Calculated properties

| Compound | Symmetry | Method | Calculated energy band gap [eV] |
|---|---|---|---|
| BeCaO2 | I-42d | DFT-r2SCAN | 5.42 |
| monoclinic AgAu₇CuSn₂ | Cm, no. 8 | r²SCAN+SOC | 0.00 |